DFT results

1. In3GaBi4 (P-43m), (110) surface: RPBE (remark: on the InGaBi2 side of (110), C next to Ga, O to Bi and Ga) activation barrier E<sub>a</sub> for dissociating gaseous CO<sub>2</sub> on the surface, calculated with the RPBE functional 1.801 eV, RPBE energy of the CO<sub>2</sub> dissociation transition state relative to the gas-phase molecule and clean surface 1.80 eV
2. Ge<sub>3</sub>Ta<sub>5</sub>(213) (I4/mcm): RPBE (remark: on (213)) activation barrier E<sub>a</sub> for dissociating gaseous CO<sub>2</sub> on the surface, calculated with the RPBE functional 0.00 eV
3. Ir(111): RPBE (remark: on (111)) activation barrier E<sub>a</sub> for dissociating gaseous CO<sub>2</sub> on the surface, calculated with the RPBE functional 1.227 eV, RPBE energy of CO<sub>2</sub> fragments coadsorbed on neighboring sites -0.11 eV, RPBE energy of the CO<sub>2</sub> dissociation transition state relative to the gas-phase molecule and clean surface 1.23 eV
4. GaGeSm<sub>2</sub>(10-1) (P2<sub>1</sub>/m): RPBE (remark: on (10−1), with the saddle 0.76 eV below the gas) activation barrier E<sub>a</sub> for dissociating gaseous CO<sub>2</sub> on the surface, calculated with the RPBE functional 0.00 eV